Calculated properties

Q: What does PBEsol give for SnVO4 [No. 109]?
A: The density of states within about 0.4 eV of the Fermi level is 0.345 states/eV per atom, the spin polarisation near the Fermi level is 96.43 %, the shear modulus (Hill average) is 92.75 GPa, the Young's modulus (Hill average) is 242.9 GPa, the elastic constant C11 is 425.1 GPa and the elastic constant C12 is 23.67 GPa.